{"compound": "rhombohedral Hf2In2Rh3", "space_group": "R-3m", "method": "r2SCAN", "mass density [g/cc]": 11.45, "energy relative to competing phases [meV atom⁻¹]": -2, "cohesive energy of the solid [eV atom⁻¹]": 5.64, "Fermi-level density of states [per eV per atom]": 0.26}